Within HSE06, AgCdLiS<sub>4</sub>Si in I-4 is found to have a Debye temperature Θ<sub>D</sub> from the average sound velocity of 282.0 K. Within PBEsol, AgLaOSe in P4/nmm is found to have a Debye temperature Θ<sub>D</sub> from the average sound velocity of 283.0 K. NbTiZn<sub>2</sub> in P4/mmm was studied in HSE12, where its Debye temperature Θ<sub>D</sub> from the average sound velocity equals 423.5 K. Within PBEsol, Cd<sub>5</sub>S<sub>4</sub>Te in I-4 is found to have a Debye temperature Θ<sub>D</sub> from the average sound velocity of 203.0 K.